Calculated properties

intermetallic Zr5Ru(100) [C2/m], 10.2-Å-thick slab by r2SCAN → surface energy 1.64 J/m2
intermetallic PdAu3In2(100) [C2/m], 17.8-Å-thick slab by LDA (remark: doubtful: it includes the strain energy of another functional's geometry) → surface energy 1.52 J/m2